Calculated properties

Compound  Space group  Case  Theory  Result
Hf2CN(110) surface  P4/mmm  9.2 Å thick film  GGA-PBE  work function 2.75 eV
BAlSb2  R3m  neutral Sb vacancy (V_Sb) (next to 1 Al and 3 B), 28-atom supercell  LDA  density of states within about 0.4 eV of the Fermi level 0.214 states/eV per atom